a-InZnO (In:Zn = 1:5), Zn atom (bonded to 4 O; 3.08 Å from the defect) at interstitial H (charge +1; as a hydroxyl; nearest metals Zn at 2.2 Å, Zn at 2.4 Å, Zn at 2.5 Å, Zn at 2.6 Å and Zn at 3.0 Å) | r²SCAN (remark: such values missed their lab check; a learned potential made the glass; includes a lasting rearrangement of the glass) | C_Q(⁶⁷Zn) 23.1 MHz | asymmetry parameter of the nuclear quadrupole interaction 0.76
amorphous Ga-Zn oxide (Ga:Zn = 1:2), Zn atom (bonded to 4 O; 3.21 Å from the defect) at an O vacancy (charge 0; the missing O was bonded to 1 Ga and 3 Zn; nearest metals Zn at 1.7 Å, Zn at 1.8 Å, Zn at 1.9 Å, Ga at 3.0 Å and Zn at 3.2 Å) | HSE06 on r2SCAN geometries (remark: such values missed their lab check; a learned potential made the glass; includes a lasting rearrangement of the glass) | C_Q(⁶⁷Zn) -33.6 MHz
amorphous In-Zn oxide (In:Zn = 1:3), Zn atom (bonded to 4 O at 1.95 to 2.18 Å), defect-free, quenched sample 5 | r²SCAN (remark: such values missed their lab check; a learned potential made the glass) | C_Q(⁶⁷Zn) -24.6 MHz | asymmetry parameter of the nuclear quadrupole interaction 0.75
amorphous In-Ga-Zn oxide (In:Ga:Zn = 1:2:1), Zn atom (bonded to 4 O at 1.90 to 2.03 Å), defect-free, quenched sample 8 | HSE06 on r2SCAN geometries (remark: such values missed their lab check; a learned potential made the glass) | C_Q(⁶⁷Zn) 29.7 MHz
amorphous indium gallium zinc oxide with an atomic ratio of In:Ga:Zn = 2:1:3, Zn atom (bonded to 4 O; 3.85 Å from the defect) at an O vacancy holding two H (charge 0; as two H on metals; the missing O was bonded to 3 In and 1 Zn; nearest metals In at 2.0 Å, Zn at 2.3 Å, In at 2.5 Å, In at 2.5 Å and Zn at 2.6 Å) | LAK on r2SCAN geometries (remark: such values missed their lab check; a learned potential made the glass) | C_Q(⁶⁷Zn) -18.1 MHz
a-GaZnO (Ga:Zn = 1:5), Zn atom (bonded to 4 O; 3.68 Å from the defect) at an O vacancy holding one H (charge -1; as H on metal; the missing O was bonded to 1 Ga and 3 Zn; nearest metals Ga at 1.6 Å, Zn at 1.7 Å, Zn at 2.1 Å, Zn at 2.2 Å and Zn at 3.0 Å) | HSE06 on r2SCAN geometries (remark: such values missed their lab check; a learned potential made the glass; it may ionize in a larger cell; metals trap two of the electrons, and in HSE06 such forms are almost never as stable as charge +1) | C_Q(⁶⁷Zn) 16.8 MHz
amorphous indium gallium zinc oxide with an atomic ratio of In:Ga:Zn = 5:1:3, Zn atom (with a share of the trapped electrons; neighbours O at 2.02, 2.02 and 2.04 Å; nearest metal In at 2.75 Å; 1.69 Å from the defect) at an O vacancy (charge 0; the missing O was bonded to 3 In and 1 Zn; nearest metals Zn at 1.7 Å, In at 2.0 Å, In at 2.2 Å, In at 2.8 Å and Zn at 3.0 Å) | r²SCAN (remark: such values missed their lab check; a learned potential made the glass; it may ionize in a larger cell) | C_Q(⁶⁷Zn) 11.3 MHz | asymmetry parameter of the nuclear quadrupole interaction 0.57
amorphous indium gallium zinc oxide with an atomic ratio of In:Ga:Zn = 1:3:6, Zn atom (bonded to 4 O at 1.94 to 2.11 Å), quenched structure 8, no defects | r²SCAN (remark: such values missed their lab check; a learned potential made the glass) | C_Q(⁶⁷Zn) -23.9 MHz | asymmetry parameter of the nuclear quadrupole interaction 0.62
a-InGaZnO4 obtained at a quenching rate of 270 K ps⁻¹, Zn atom (bonded to 4 O; to 3 O without the defect; 3.43 Å from the defect) at an O vacancy with one H 4.0 Å away (charge -1; as H on metal; the missing O was bonded to 2 In and 1 Ga; the metals nearest to the vacant site are Zn at 1.7 Å, In at 2.0 Å, In at 2.5 Å, Zn at 3.0 Å and Ga at 3.5 Å) | LAK on r2SCAN geometries (remark: such values missed their lab check; a learned potential made the glass; it may ionize in a larger cell; metals trap two of the electrons, and in HSE06 such forms are almost never as stable as charge +1) | C_Q(⁶⁷Zn) -24.4 MHz
a-InZnO (In:Zn = 1:2), Zn atom (bonded to 4 O; 3.28 Å from the defect) at an O vacancy with one H 3.9 Å away (charge -1; as H on metal; the missing O was bonded to 1 In and 3 Zn; the metals nearest to the vacant site are In at 1.7 Å, Zn at 1.8 Å, In at 2.4 Å, In at 2.5 Å and Zn at 3.2 Å) | r²SCAN (remark: such values missed their lab check; a learned potential made the glass; it may ionize in a larger cell; metals trap two of the electrons, and in HSE06 such forms are almost never as stable as charge +1; includes a lasting rearrangement of the glass) | C_Q(⁶⁷Zn) -27.4 MHz | asymmetry parameter of the nuclear quadrupole interaction 0.68
amorphous indium gallium zinc oxide with an atomic ratio of In:Ga:Zn = 1:4:1, Zn atom (bonded to 5 O and 1 H; to 5 O without the defect; 1.86 Å from the defect) at an O vacancy holding two H (charge 0; as two H on metals; the missing O was bonded to 3 Ga and 1 Zn; nearest metals Ga at 1.7 Å, Ga at 2.0 Å, Ga at 2.4 Å, Zn at 2.7 Å and Ga at 3.5 Å) | LAK on r2SCAN geometries (remark: such values missed their lab check; a learned potential made the glass) | C_Q(⁶⁷Zn) -29.6 MHz
amorphous indium gallium zinc oxide with an atomic ratio of In:Ga:Zn = 1:3:2, Zn atom (bonded to 4 O; 3.48 Å from the defect) at interstitial H (charge +1; as a hydroxyl; nearest metals Zn at 2.3 Å, Ga at 2.3 Å, Zn at 2.8 Å, Ga at 2.9 Å and Ga at 3.0 Å) | HSE06 on r2SCAN geometries (remark: such values missed their lab check; a learned potential made the glass; includes a lasting rearrangement of the glass) | C_Q(⁶⁷Zn) -26.6 MHz
a-InZnO (In:Zn = 2:1), Zn atom (bonded to 4 O; to 5 O without the defect; 2.24 Å from the defect) at an O vacancy holding one H (charge +1; as H on metal; the missing O was bonded to 3 In and 1 Zn; nearest metals In at 2.0 Å, Zn at 2.2 Å, In at 2.2 Å, In at 2.7 Å and Zn at 3.3 Å) | LAK on r2SCAN geometries (remark: such values missed their lab check; a learned potential made the glass) | C_Q(⁶⁷Zn) 27.2 MHz
a-GaZnO (Ga:Zn = 1:1), Zn atom (bonded to 4 O and 1 H; to 4 O without the defect; 1.99 Å from the defect) at interstitial H (charge -1; as H on metal; nearest metals Zn at 1.6 Å, Zn at 2.0 Å, Zn at 3.2 Å, Ga at 3.2 Å and Zn at 3.5 Å) | LAK on r2SCAN geometries (remark: such values missed their lab check; a learned potential made the glass; usually not the lowest form at this charge) | C_Q(⁶⁷Zn) 25.6 MHz
amorphous indium gallium zinc oxide with an atomic ratio of In:Ga:Zn = 4:2:3, Zn atom (bonded to 3 O; to 4 O without the defect; 2.01 Å from the defect) at an O vacancy (charge 0; the missing O was bonded to 2 In and 1 Zn; nearest metals In at 1.8 Å, Zn at 2.0 Å, In at 2.1 Å, In at 3.5 Å and Ga at 3.5 Å) | r²SCAN (remark: such values missed their lab check; a learned potential made the glass) | C_Q(⁶⁷Zn) 47.7 MHz | asymmetry parameter of the nuclear quadrupole interaction 0.43
amorphous indium gallium zinc oxide with an atomic ratio of In:Ga:Zn = 2:1:1, Zn atom (bonded to 5 O; 3.70 Å from the defect) at an O vacancy with one H 2.1 Å away (charge -1; as H on metal; the missing O was bonded to 2 In and 1 Ga; the metals nearest to the vacant site are Ga at 1.5 Å, In at 1.7 Å, In at 2.3 Å, Ga at 3.8 Å and In at 3.9 Å) | HSE06 on r2SCAN geometries (remark: such values missed their lab check; a learned potential made the glass; metals trap two of the electrons, and in HSE06 such forms are almost never as stable as charge +1) | C_Q(⁶⁷Zn) -11.0 MHz
amorphous In-Ga-Zn oxide (In:Ga:Zn = 10:1:1), Zn atom (bonded to 4 O at 1.95 to 2.12 Å), defect-free, quenched sample 5 | HSE06 on r2SCAN geometries (remark: such values missed their lab check; a learned potential made the glass) | C_Q(⁶⁷Zn) -25.2 MHz
amorphous indium gallium zinc oxide with an atomic ratio of In:Ga:Zn = 3:2:1, Zn atom (bonded to 3 O; to 4 O without the defect; 2.86 Å from the defect) at an O vacancy (charge +2; the missing O was bonded to 1 In, 2 Ga and 1 Zn; nearest metals In at 2.3 Å, Ga at 2.3 Å, Ga at 2.4 Å, Zn at 2.9 Å and Ga at 3.0 Å) | r²SCAN (remark: such values missed their lab check; a learned potential made the glass) | C_Q(⁶⁷Zn) 44.1 MHz | asymmetry parameter of the nuclear quadrupole interaction 0.50
a-GaZnO (Ga:Zn = 5:1), Zn atom (bonded to 4 O at 1.92 to 2.04 Å), quenched structure 7, no defects | r²SCAN (remark: such values missed their lab check; a learned potential made the glass) | C_Q(⁶⁷Zn) -18.6 MHz | asymmetry parameter of the nuclear quadrupole interaction 0.84
amorphous In-Ga-Zn oxide (In:Ga:Zn = 3:1:1), Zn atom (bonded to 4 O at 1.91 to 2.01 Å), defect-free, quenched sample 6 | r²SCAN (remark: such values missed their lab check; a learned potential made the glass) | C_Q(⁶⁷Zn) 16.7 MHz | asymmetry parameter of the nuclear quadrupole interaction 0.82
amorphous In-Ga-Zn oxide (In:Ga:Zn = 1:1:2), Zn atom (with a share of the trapped electrons; neighbours O at 2.03, 2.04 and 2.04 Å; nearest metal In at 2.77 Å; 2.45 Å from the defect) at interstitial H (charge -1; as a hydroxyl; nearest metals Zn at 2.4 Å, Zn at 2.4 Å, Zn at 2.5 Å, Zn at 2.8 Å and In at 2.9 Å) | LAK on r2SCAN geometries (remark: such values missed their lab check; a learned potential made the glass; it may ionize in a larger cell; metals trap two of the electrons, and in HSE06 such forms are almost never as stable as charge +1; includes a lasting rearrangement of the glass; the sign means little, as η is near 1) | C_Q(⁶⁷Zn) 14.4 MHz | asymmetry parameter of the nuclear quadrupole interaction 1
a-InZnO (In:Zn = 1:1), Zn atom (bonded to 4 O; 2.48 Å from the defect) at interstitial H (charge -1; as a hydroxyl; nearest metals Zn at 2.5 Å, Zn at 2.6 Å, Zn at 2.7 Å, In at 2.9 Å and Zn at 3.2 Å) | HSE06 on r2SCAN geometries (remark: such values missed their lab check; a learned potential made the glass; it may ionize in a larger cell; metals trap two of the electrons, and in HSE06 such forms are almost never as stable as charge +1) | C_Q(⁶⁷Zn) -26.8 MHz
amorphous indium gallium zinc oxide with an atomic ratio of In:Ga:Zn = 5:1:6, Zn atom (bonded to 5 O; 3.63 Å from the defect) at an O vacancy holding one H (charge -1; as H on metal; the missing O was bonded to 1 In, 1 Ga and 2 Zn; nearest metals Ga at 1.5 Å, Zn at 1.9 Å, In at 2.0 Å, Zn at 2.7 Å and Zn at 2.8 Å) | LAK on r2SCAN geometries (remark: such values missed their lab check; a learned potential made the glass; it may ionize in a larger cell; metals trap two of the electrons, and in HSE06 such forms are almost never as stable as charge +1; the sign means little, as η is near 1) | C_Q(⁶⁷Zn) 8.4 MHz
amorphous indium gallium zinc oxide with an atomic ratio of In:Ga:Zn = 1:1:4, Zn atom (bonded to 4 O; 3.40 Å from the defect) at an O vacancy holding one H (charge +1; as H on metal; the missing O was bonded to 1 Ga and 2 Zn; nearest metals Ga at 1.8 Å, Zn at 2.1 Å, Zn at 2.8 Å, Zn at 3.2 Å and Zn at 3.3 Å) | HSE06 on r2SCAN geometries (remark: such values missed their lab check; a learned potential made the glass; the sign means little, as η is near 1) | C_Q(⁶⁷Zn) -17.9 MHz